an isolated pair of neutral Zr and Ba atoms, lowest electronic state found, relative to the separate atoms by scalar-relativistic MP2 (remark: not checked against measurements) → pair interaction energy at an interatomic distance of 0.35 Å 8519.8 eV, pair interaction energy at an interatomic distance of 0.4 Å 5855.7 eV, pair interaction energy at an interatomic distance of 0.45 Å 4213.0 eV, pair interaction energy at an interatomic distance of 0.5 Å 3132.8 eV, pair interaction energy at an interatomic distance of 0.6 Å 1800.7 eV, pair interaction energy at an interatomic distance of 0.7 Å 1050.5 eV
neutral Ge atom interacting with a neutral Hg atom in vacuum, lowest electronic state found, relative to the separate atoms by scalar-relativistic MP2 (remark: not checked against measurements) → pair interaction energy at an interatomic distance of 1.5 Å 21.55 eV, pair interaction energy at an interatomic distance of 1.6 Å 13.55 eV, pair interaction energy at an interatomic distance of 1.8 Å 5.026 eV, pair interaction energy at an interatomic distance of 2 Å 1.446 eV, pair interaction energy at an interatomic distance of 2.2 Å 0.056 eV, pair interaction energy at an interatomic distance of 2.4 Å -0.380 eV
an isolated pair of neutral Fe and Pd atoms, lowest electronic state found, relative to the separate atoms by scalar-relativistic LDA (remark: not checked against measurements) → pair interaction energy at an interatomic distance of 0.7 Å 548.1 eV, pair interaction energy at an interatomic distance of 0.8 Å 312.6 eV, pair interaction energy at an interatomic distance of 0.9 Å 185.4 eV, pair interaction energy at an interatomic distance of 1 Å 112.1 eV, pair interaction energy at an interatomic distance of 1.1 Å 68.27 eV, pair interaction energy at an interatomic distance of 1.2 Å 41.31 eV
an isolated pair of neutral Al and Ag atoms, lowest electronic state found, relative to the separate atoms by scalar-relativistic PBE0 (remark: not checked against measurements) → pair interaction energy at an interatomic distance of 0.2 Å 10957.2 eV, pair interaction energy at an interatomic distance of 0.25 Å 6724.6 eV, pair interaction energy at an interatomic distance of 0.3 Å 4432.8 eV, pair interaction energy at an interatomic distance of 0.35 Å 3092.3 eV, pair interaction energy at an interatomic distance of 0.4 Å 2201.3 eV, pair interaction energy at an interatomic distance of 0.45 Å 1579.5 eV
neutral Sn atom interacting with a neutral Xe atom in vacuum, lowest electronic state found, relative to the separate atoms by scalar-relativistic PBE0 (remark: not checked against measurements) → pair interaction energy at an interatomic distance of 0.35 Å 9741.7 eV, pair interaction energy at an interatomic distance of 0.4 Å 6828.9 eV, pair interaction energy at an interatomic distance of 0.45 Å 4935.7 eV, pair interaction energy at an interatomic distance of 0.5 Å 3650.5 eV, pair interaction energy at an interatomic distance of 0.6 Å 2056.5 eV, pair interaction energy at an interatomic distance of 0.7 Å 1217.6 eV
isolated neutral Cr–Cr atom pair, lowest electronic state found, relative to the separate atoms by scalar-relativistic LDA (remark: not checked against measurements) → pair interaction energy at an interatomic distance of 0.5 Å 1040.7 eV, pair interaction energy at an interatomic distance of 0.6 Å 520.9 eV, pair interaction energy at an interatomic distance of 0.7 Å 270.1 eV, pair interaction energy at an interatomic distance of 0.8 Å 145.7 eV, pair interaction energy at an interatomic distance of 0.9 Å 80.21 eV, pair interaction energy at an interatomic distance of 1 Å 43.04 eV
neutral S atom interacting with a neutral Se atom in vacuum, lowest electronic state found, relative to the separate atoms by scalar-relativistic PBE0 (remark: not checked against measurements) → pair interaction energy at an interatomic distance of 1.1 Å 61.98 eV, pair interaction energy at an interatomic distance of 1.2 Å 38.64 eV, pair interaction energy at an interatomic distance of 1.3 Å 22.76 eV, pair interaction energy at an interatomic distance of 1.4 Å 12.21 eV, pair interaction energy at an interatomic distance of 1.5 Å 5.367 eV, pair interaction energy at an interatomic distance of 1.6 Å 1.046 eV
neutral K atom interacting with a neutral Ti atom in vacuum, lowest electronic state found, relative to the separate atoms by scalar-relativistic CCSD(T) (remark: not checked against measurements) → pair interaction energy at an interatomic distance of 0.25 Å 5164.8 eV, pair interaction energy at an interatomic distance of 0.3 Å 3397.2 eV, pair interaction energy at an interatomic distance of 0.35 Å 2327.1 eV, pair interaction energy at an interatomic distance of 0.4 Å 1645.5 eV, pair interaction energy at an interatomic distance of 0.45 Å 1193.3 eV, pair interaction energy at an interatomic distance of 0.6 Å 533.9 eV
an isolated pair of neutral Mn and Sn atoms, lowest electronic state found, relative to the separate atoms by scalar-relativistic MP2 (remark: not checked against measurements) → pair interaction energy at an interatomic distance of 0.8 Å 377.3 eV, pair interaction energy at an interatomic distance of 1 Å 161.2 eV, pair interaction energy at an interatomic distance of 1.1 Å 106.8 eV, pair interaction energy at an interatomic distance of 1.3 Å 43.71 eV, pair interaction energy at an interatomic distance of 1.4 Å 31.31 eV, pair interaction energy at an interatomic distance of 1.5 Å 21.05 eV
neutral Ar atom interacting with a neutral Au atom in vacuum, lowest electronic state found, relative to the separate atoms by scalar-relativistic MP2 (remark: not checked against measurements) → pair interaction energy at an interatomic distance of 0.45 Å 2719.5 eV, pair interaction energy at an interatomic distance of 0.5 Å 1972.1 eV, pair interaction energy at an interatomic distance of 0.6 Å 1109.9 eV, pair interaction energy at an interatomic distance of 0.7 Å 657.4 eV, pair interaction energy at an interatomic distance of 0.8 Å 393.1 eV, pair interaction energy at an interatomic distance of 0.9 Å 239.9 eV
neutral C atom interacting with a neutral P atom in vacuum, lowest electronic state found, relative to the separate atoms by scalar-relativistic MP2 (remark: not checked against measurements) → pair interaction energy at an interatomic distance of 1.3 Å -2.446 eV, pair interaction energy at an interatomic distance of 1.4 Å -4.096 eV
neutral Ti atom interacting with a neutral Sn atom in vacuum, lowest electronic state found, relative to the separate atoms by scalar-relativistic Hartree-Fock (remark: not checked against measurements) → pair interaction energy at an interatomic distance of 0.25 Å 11240.2 eV, pair interaction energy at an interatomic distance of 0.3 Å 7282.9 eV, pair interaction energy at an interatomic distance of 0.35 Å 4908.3 eV, pair interaction energy at an interatomic distance of 0.4 Å 3441.9 eV, pair interaction energy at an interatomic distance of 0.45 Å 2495.3 eV, pair interaction energy at an interatomic distance of 0.5 Å 1861.0 eV
neutral Be atom interacting with a neutral Se atom in vacuum, lowest electronic state found, relative to the separate atoms by scalar-relativistic ωB97M-V (remark: not checked against measurements) → pair interaction energy at an interatomic distance of 0.35 Å 813.6 eV, pair interaction energy at an interatomic distance of 0.4 Å 594.3 eV, pair interaction energy at an interatomic distance of 0.45 Å 435.4 eV, pair interaction energy at an interatomic distance of 0.5 Å 320.4 eV, pair interaction energy at an interatomic distance of 0.6 Å 180.2 eV, pair interaction energy at an interatomic distance of 0.7 Å 107.9 eV
an isolated pair of neutral Ru and Hg atoms, lowest electronic state found, relative to the separate atoms by scalar-relativistic PBE0 (remark: not checked against measurements) → pair interaction energy at an interatomic distance of 0.9 Å 445.6 eV, pair interaction energy at an interatomic distance of 1 Å 276.9 eV, pair interaction energy at an interatomic distance of 1.1 Å 177.1 eV, pair interaction energy at an interatomic distance of 1.2 Å 115.8 eV, pair interaction energy at an interatomic distance of 1.3 Å 76.45 eV, pair interaction energy at an interatomic distance of 1.4 Å 50.81 eV
neutral As atom interacting with a neutral Y atom in vacuum, lowest electronic state found, relative to the separate atoms by scalar-relativistic PBE0 (remark: not checked against measurements) → pair interaction energy at an interatomic distance of 0.7 Å 625.3 eV, pair interaction energy at an interatomic distance of 0.8 Å 379.0 eV, pair interaction energy at an interatomic distance of 0.9 Å 242.2 eV, pair interaction energy at an interatomic distance of 1 Å 159.2 eV, pair interaction energy at an interatomic distance of 1.1 Å 105.6 eV, pair interaction energy at an interatomic distance of 1.2 Å 70.02 eV
an isolated pair of neutral Pd and Ba atoms, lowest electronic state found, relative to the separate atoms by scalar-relativistic ωB97M-V (remark: not checked against measurements) → pair interaction energy at an interatomic distance of 1.4 Å 41.47 eV, pair interaction energy at an interatomic distance of 1.5 Å 25.59 eV, pair interaction energy at an interatomic distance of 1.6 Å 15.36 eV, pair interaction energy at an interatomic distance of 1.8 Å 4.542 eV, pair interaction energy at an interatomic distance of 2 Å 0.222 eV, pair interaction energy at an interatomic distance of 2.2 Å -1.372 eV
an isolated pair of neutral C and In atoms, lowest electronic state found, relative to the separate atoms by scalar-relativistic ωB97M-V (remark: not checked against measurements) → pair interaction energy at an interatomic distance of 0.15 Å 9679.0 eV, pair interaction energy at an interatomic distance of 0.2 Å 5678.4 eV, pair interaction energy at an interatomic distance of 0.25 Å 3554.5 eV, pair interaction energy at an interatomic distance of 0.3 Å 2328.6 eV, pair interaction energy at an interatomic distance of 0.35 Å 1597.2 eV, pair interaction energy at an interatomic distance of 0.4 Å 1143.1 eV
neutral Te atom interacting with a neutral W atom in vacuum, lowest electronic state found, relative to the separate atoms by scalar-relativistic MP2 (remark: not checked against measurements; lacks spin-orbit coupling, which matters here) → pair interaction energy at an interatomic distance of 1.1 Å 193.1 eV, pair interaction energy at an interatomic distance of 1.2 Å 125.9 eV, pair interaction energy at an interatomic distance of 1.3 Å 82.81 eV, pair interaction energy at an interatomic distance of 1.4 Å 55.17 eV, pair interaction energy at an interatomic distance of 1.5 Å 35.73 eV, pair interaction energy at an interatomic distance of 1.6 Å 21.76 eV
an isolated pair of neutral Cr and Te atoms, lowest electronic state found, relative to the separate atoms by scalar-relativistic PBE0 (remark: not checked against measurements) → pair interaction energy at an interatomic distance of 0.3 Å 7959.2 eV, pair interaction energy at an interatomic distance of 0.35 Å 5375.2 eV, pair interaction energy at an interatomic distance of 0.4 Å 3775.6 eV, pair interaction energy at an interatomic distance of 0.45 Å 2736.4 eV, pair interaction energy at an interatomic distance of 0.5 Å 2006.3 eV, pair interaction energy at an interatomic distance of 0.6 Å 1086.1 eV
isolated neutral Ru–Ru atom pair, lowest electronic state found, relative to the separate atoms by scalar-relativistic MP2 (remark: not checked against measurements) → pair interaction energy at an interatomic distance of 1.1 Å 107.4 eV, pair interaction energy at an interatomic distance of 1.2 Å 61.72 eV
neutral Co atom interacting with a neutral Nb atom in vacuum, lowest electronic state found, relative to the separate atoms by scalar-relativistic CCSD(T) (remark: not checked against measurements; less sure, as one determinant describes the pair poorly) → pair interaction energy at an interatomic distance of 1.2 Å 32.68 eV, pair interaction energy at an interatomic distance of 1.3 Å 17.73 eV, pair interaction energy at an interatomic distance of 1.5 Å 3.663 eV, pair interaction energy at an interatomic distance of 1.6 Å 0.406 eV, pair interaction energy at an interatomic distance of 1.8 Å -1.091 eV, pair interaction energy at an interatomic distance of 2 Å -1.940 eV
an isolated pair of neutral B and Si atoms, lowest electronic state found, relative to the separate atoms by scalar-relativistic MP2 (remark: not checked against measurements; less sure, as one determinant describes the pair poorly) → pair interaction energy at an interatomic distance of 1.4 Å 1.596 eV
neutral Ca atom interacting with a neutral Fe atom in vacuum, lowest electronic state found, relative to the separate atoms by scalar-relativistic r2SCAN (remark: not checked against measurements) → pair interaction energy at an interatomic distance of 1.1 Å 35.85 eV, pair interaction energy at an interatomic distance of 1.2 Å 21.62 eV, pair interaction energy at an interatomic distance of 1.3 Å 12.80 eV, pair interaction energy at an interatomic distance of 1.4 Å 7.323 eV, pair interaction energy at an interatomic distance of 1.5 Å 3.912 eV, pair interaction energy at an interatomic distance of 1.6 Å 2.016 eV
neutral Ge atom interacting with a neutral Tl atom in vacuum, lowest electronic state found, relative to the separate atoms by scalar-relativistic Hartree-Fock (remark: not checked against measurements; lacks spin-orbit coupling, which matters here) → pair interaction energy at an interatomic distance of 1.1 Å 139.2 eV, pair interaction energy at an interatomic distance of 1.2 Å 88.56 eV, pair interaction energy at an interatomic distance of 1.3 Å 57.17 eV, pair interaction energy at an interatomic distance of 1.4 Å 37.35 eV, pair interaction energy at an interatomic distance of 1.5 Å 24.62 eV, pair interaction energy at an interatomic distance of 1.6 Å 16.31 eV
neutral Pd atom interacting with a neutral Sb atom in vacuum, lowest electronic state found, relative to the separate atoms by scalar-relativistic LDA (remark: not checked against measurements) → pair interaction energy at an interatomic distance of 0.35 Å 8886.0 eV, pair interaction energy at an interatomic distance of 0.4 Å 6133.4 eV, pair interaction energy at an interatomic distance of 0.45 Å 4433.4 eV, pair interaction energy at an interatomic distance of 0.5 Å 3300.7 eV, pair interaction energy at an interatomic distance of 0.6 Å 1876.4 eV, pair interaction energy at an interatomic distance of 0.7 Å 1075.3 eV
an isolated pair of neutral Mg and Co atoms, lowest electronic state found, relative to the separate atoms by scalar-relativistic Hartree-Fock (remark: not checked against measurements) → pair interaction energy at an interatomic distance of 1 Å 57.82 eV, pair interaction energy at an interatomic distance of 1.1 Å 37.80 eV, pair interaction energy at an interatomic distance of 1.2 Å 25.20 eV, pair interaction energy at an interatomic distance of 1.3 Å 17.56 eV, pair interaction energy at an interatomic distance of 1.4 Å 12.76 eV, pair interaction energy at an interatomic distance of 1.5 Å 9.622 eV
neutral Ga atom interacting with a neutral Te atom in vacuum, lowest electronic state found, relative to the separate atoms by scalar-relativistic Hartree-Fock (remark: not checked against measurements) → pair interaction energy at an interatomic distance of 0.8 Å 474.8 eV, pair interaction energy at an interatomic distance of 0.9 Å 289.8 eV, pair interaction energy at an interatomic distance of 1 Å 178.5 eV, pair interaction energy at an interatomic distance of 1.1 Å 112.4 eV, pair interaction energy at an interatomic distance of 1.2 Å 72.43 eV, pair interaction energy at an interatomic distance of 1.3 Å 47.38 eV
neutral P atom interacting with a neutral Rh atom in vacuum, lowest electronic state found, relative to the separate atoms by scalar-relativistic LDA (remark: not checked against measurements) → pair interaction energy at an interatomic distance of 1.8 Å -4.743 eV, pair interaction energy at an interatomic distance of 2 Å -5.198 eV
neutral Cl atom interacting with a neutral Cd atom in vacuum, lowest electronic state found, relative to the separate atoms by scalar-relativistic ωB97M-V (remark: not checked against measurements) → pair interaction energy at an interatomic distance of 2.2 Å -1.929 eV
an isolated pair of neutral As and Pt atoms, lowest electronic state found, relative to the separate atoms by scalar-relativistic Hartree-Fock (remark: not checked against measurements; lacks spin-orbit coupling, which matters here) → pair interaction energy at an interatomic distance of 1.1 Å 129.9 eV, pair interaction energy at an interatomic distance of 1.2 Å 81.05 eV, pair interaction energy at an interatomic distance of 1.3 Å 50.56 eV, pair interaction energy at an interatomic distance of 1.4 Å 31.18 eV, pair interaction energy at an interatomic distance of 1.5 Å 18.85 eV, pair interaction energy at an interatomic distance of 1.6 Å 11.06 eV
an isolated pair of neutral Ca and Co atoms, lowest electronic state found, relative to the separate atoms by scalar-relativistic Hartree-Fock (remark: not checked against measurements) → pair interaction energy at an interatomic distance of 1.1 Å 44.02 eV, pair interaction energy at an interatomic distance of 1.2 Å 29.92 eV, pair interaction energy at an interatomic distance of 1.3 Å 21.27 eV, pair interaction energy at an interatomic distance of 1.4 Å 15.71 eV, pair interaction energy at an interatomic distance of 1.5 Å 11.88 eV, pair interaction energy at an interatomic distance of 1.6 Å 9.287 eV
neutral P atom interacting with a neutral Fe atom in vacuum, lowest electronic state found, relative to the separate atoms by scalar-relativistic Hartree-Fock (remark: not checked against measurements) → pair interaction energy at an interatomic distance of 0.2 Å 7483.5 eV, pair interaction energy at an interatomic distance of 0.25 Å 4772.0 eV, pair interaction energy at an interatomic distance of 0.3 Å 3119.4 eV, pair interaction energy at an interatomic distance of 0.35 Å 2115.7 eV, pair interaction energy at an interatomic distance of 0.4 Å 1486.6 eV, pair interaction energy at an interatomic distance of 0.45 Å 1070.8 eV